Calculated properties

* orthorhombic C8H24Cl4N2Pb (Cmc21), (1 0 0)-oriented surface, outermost layer H, subsurface 2 H, C and C, from the bulk band edges: HSE electron affinity χ 1.80 eV
* monoclinic C6H8CdN10O4 (C2/c), (0 0 1)-oriented surface, outermost layer H, subsurface H, C, half a plane of N, O, CNH, C, 2 N and H: r2SCAN+rVV10 surface energy γ 0.22 J/m²